Computed values

1. CaGa4O7 [C2/c, monoclinic], point defect Mo(Ga) (site 2 of 2), 1 out of 16: r2SCAN total magnetization of the cell 1 μ_B
2. Sr4Ag [I4/m], (001) surface, 8.1 Å film: HSE03 theoretical Eg 0.0 eV
3. TiNbO4 [Pmma]: PBEsol magnetic moment 0.1 μ_B/atom
4. AgHg2GaSeS3 [Cm, monoclinic]: PBE0-1/3 (remark: doubtful: it includes the strain energy of another functional's geometry) mixing energy relative to AgHg2GaSe4 and AgHg2GaS4 in the I-42m structure 3.407 meV per atom
5. Ba4PbSn3O12 [Im-3m], neutral Li interstitial, 40-atom cell: HSE06 (remark: doubtful) theoretical largest gap near EF 1.465 eV
6. In7GaAs7Sb [Cm, monoclinic], point defect V(In)⁰ (site 4 of 5), simulation box of 32 atoms: PBEsol theoretical gap between the highest occupied and lowest unoccupied levels 0.000 eV
7. Ge10Si3C3 [P3m1, trigonal]: LDA density of states N(E) averaged over approximately EF ± 0.4 eV 0.168 states/eV per atom
8. SnGe2 [I4_1/amd, tetragonal], point defect Al(Sn), 1 out of 10: r2SCAN+rVV10 density of states N(E) averaged over approximately EF ± 0.4 eV 0.146 states/eV per atom
9. ordered Zn0.75Cd0.25O2 [R-3, rhombohedral]: MACE-MPA-0 (machine-learned potential) K0 131 GPa
10. Ba3CaIr2O9 [P-3m1, trigonal]: r2SCAN density of states N(E) averaged over approximately EF ± 0.4 eV 0.258 states/eV per atom, spin polarisation of the electronic states near the Fermi level -53.78 %, largest on-site spin moment 0.942 μ_B
11. ordered Si0.5Ge0.25Sn0.25 [Ama2, orthorhombic], (100)-oriented surface, 10.0 Å film with H-terminated surfaces: sX-LDA ionization energy 4.8 eV
12. NaTi2O4 [Fd-3m], neutral N interstitial, 28-atom cell, from the pure elements: BEEF-vdW (remark: doubtful: it includes the strain energy of another functional's geometry) defect formation energy 3.0 eV
13. AgNi5Te8 [I-4m2], neutral Te vacancy (next to 1 Ag and 3 Ni), 28-atom cell: TM density of states N(E) averaged over approximately EF ± 0.4 eV 0.610 states/eV per atom
14. LaPt2AlSi [P4/nmm, tetragonal], point defect Al(Pt)⁰ (5-fold site), 40 atoms per supercell, pure elements as reference: r2SCAN defect formation energy 1.8 eV
15. CoCu2 [I4/mmm, tetragonal]: EAM (force field) Hill shear modulus 56.43 GPa, polycrystalline Young's modulus (Hill) 147.7 GPa, c11 234.5 GPa, c12 51.01 GPa, c13 106.2 GPa, c33 162.3 GPa
16. Sn4PSe3 [I4/mmm, tetragonal]: PET-MAD-S 1.6 (machine-learned potential) lowest zone-center optical phonon frequency (negative if imaginary) -27.40 cm⁻¹
17. Cu2CdGeS2Te2 [Fmm2, orthorhombic], point defect S(i)⁰, 32 atoms per supercell, pure elements as reference: PET-OMAD-S (machine-learned potential) defect formation energy 1.1 eV
18. HfZr3STe7 [P3m1, trigonal], point defect Zr(Te)⁰ (site 4 of 7), simulation box of 48 atoms: optB88-vdW density of states N(E) averaged over approximately EF ± 0.4 eV 0.441 states/eV per atom
19. Pb7SSe4Te2 [Fmm2, orthorhombic], point defect In(Pb) (site 3 of 7), 1 out of 14: HSE06 (remark: doubtful) total magnetization of the cell 0.000 μ_B, largest on-site spin moment 0.000 μ_B
20. Li35CoO36 [R-3m, rhombohedral]: AK13 largest on-site spin moment 1.947 μ_B
21. Ti2IrSi2 [C2/m, monoclinic]: PBEsol heat of formation -0.9 eV atom⁻¹
22. MgZnSSe [R3m, rhombohedral], (11-20)-oriented surface, thickness t = 4.0 Å: r2SCAN average nearest-neighbor distance ⟨dNN⟩ 2.306 Å, separation of the film's two opposite outermost atomic planes 2.338 Å, minimum distance between any two atoms 2.249 Å
23. ScHf2N3 [P-3m1, trigonal]: PET-OMat-S (machine-learned potential) volume 12 A^3/atom
24. Ga8N5P3 [P3m1], Se substituting for N (site 1 of 5), 1 in 15: r2SCAN energy of substitution 0.7 eV